First-principles data

At the LAK on r²SCAN geometries level, an O atom (neighbours Ga at 1.89 Å (which has 5 O), Ga at 1.90 Å (3 O), Zn at 1.95 Å (4 O); 2.78 Å from the defect) at an O vacancy (charge +1; the missing O was bonded to 1 Ga and 2 Zn; nearest metals Ga at 1.6 Å, Zn at 1.9 Å, Zn at 2.1 Å, Ga at 2.9 Å and Zn at 3.4 Å) in amorphous Ga-Zn oxide (Ga:Zn = 1:2) (remark: not checked against measurements; a learned potential made the glass; this form is never the stable one in HSE06) shows an isotropic ¹⁷O hyperfine constant a_iso of -61.9 MHz, a principal value of A(¹⁷O) with the smallest magnitude of -52.3 MHz, an intermediate-magnitude ¹⁷O A-tensor principal component of -52.4 MHz and a ¹⁷O HFC tensor principal value of greatest magnitude of -80.8 MHz.